Simulation summary

According to rev-vdW-DF2, Ru(PhEt)(chd) adsorbed on Ru(0001) precovered with 0.6 PhEt per nm² (1.59 nm² cell, PhEt: ethylbenzene, chd: 1,3-cyclohexadiene) (remark: this method missed its lab check on clean surfaces) has a ΔE_ads (negative for stable adsorption) of -1.66 eV and a shift in adsorption energy vs. the clean surface (positive if weaker) of 0.28 eV.